Calculated properties

## β-Nb2C (space group P-31m)
MS1 results
DOS near EF (about ±0.4 eV): 0.451 states/eV per atom

## Y2ZrZn3 (space group P-3m1), (10-10) surface, 12.6 Å film
PBEsol results
WF: 3.2 eV

## Ag₃Li₄ (space group #139)
r2SCAN results
cell volume per atom: 16 Å³ per atom

## AlInS₃ (space group #12)
LDA results
me*: 0.22 m_0

## Lu₅Ge₃C (space group #193), neutral Ge-on-C antisite (GeC), 36-atom cell
PBEsol results
DOS near EF (about ±0.4 eV): 0.478 states/eV per atom

## Cu₃Pt₂ (space group #84), (001) surface, 7.6 Å film
HSE06 results
WF: 5.1 eV

## rhombohedral lanthanum gallate (space group #167), Sr replacing La (SrLa), 1 in 8
r2SCAN results
substitution energy E_sub: 3.9 eV

## Mg₃CaO₄ (space group #65)
DD-RSH-CAM results
calculated maximum bandgap in the neighbourhood of the Fermi energy: 7.692 eV
calculated HOMO-LUMO gap: 7.692 eV

## SnAu₃Ag (space group #15), (001) surface, 9.7 Å film
r2SCAN results
remark: doubtful: the cells may differ in a second way, such as a distortion that only some of them made, so their differences needn't come from the stated change
DOS near EF (about ±0.2 eV): 0.281 states/eV per atom

## Ga2SiS (space group I-42d)
PET-OMat-S (machine-learned potential) results
elastic constant C44: 47.73 GPa
Poisson's ratio (Hill): 0.239
speed of sound (longitudinal, polycrystalline): 5.441 km s⁻¹
transverse sound velocity vt of the polycrystalline aggregate: 3.185 km s⁻¹
θD^el: 373.6 K

## FeCo4 (space group R-3m), (0001) surface, 8.0 Å film
PBEsol+DMFT results
largest long-lived d-shell local moment in the paramagnetic state: 2.193 μB
maximum short-time (τ = 0) d-shell moment: 2.561 μB

## FeLa₃C₃ (space group #63), (100) surface, 8.6 Å film
HSE06 results
remark: doubtful
WF: 2.6 eV

## AuInAs₂ (space group #12)
optB86b-vdW results
DOS near EF (about ±0.2 eV): 0.240 states/eV per atom
avg. Fermi velocity vF: 8.864 10⁵ m/s

## FeScRbCl₆ (space group #149), neutral interstitial Rb (Rbᵢ), 27-atom cell
r2SCAN results
net magnetic moment of the simulation cell (spin only): 11 μB
largest single-site spin moment (m_max): 3.408 μB

## IrYO₄ (space group #14), (001) surface, 10.8 Å film
PBEsol results
WF: 4.7 eV

## Al₂AsSb (space group #156), (112̄0) surface, 10.4 Å film
HSE06 results
calculated direct gap Eg,dir: 1.856 eV

## Ni₂PdGe₂ (space group #6)
r2SCAN results
cell volume per atom: 13 Å³ per atom

## MoSi2-type AlAu₂, Mo replacing Al (MoAl), 1 in 9
MACE-MPA-0 (machine-learned potential) results
substitution energy E_sub: 2.1 eV

## HfSTe (space group #6), 2D form, 1 layer
r²SCAN+D3(BJ) results
remark: doubtful: the cells may differ in a second way, such as a distortion that only some of them made, so their differences needn't come from the stated change
E_vac − E_CBM: 4.8 eV

## Ta₃HfC₂ (space group #164)
r2SCAN results
unit cell dimension a: 6.293 Å
unit cell dimension c: 5.026 Å

## Co₂CdF₆ (space group #162), (101̄1) surface, 13.2 Å film
HSE06 results
largest single-site spin moment (m_max): 2.735 μB

## ZnCa₂NAs (space group #11), (010) surface, 3.8 Å film
N12 results
calculated energy gap: 0.5 eV

## Bi₂Hg (space group #164)
PET-MAD-S 1.6 (machine-learned potential) results
frequency of the lowest Γ-point optical mode (negative values denote imaginary frequencies): 50.07 1/cm

## SnCo₂Mn (space group #225)
PBEsol+DMFT results
calculated energy gap: 0.0 eV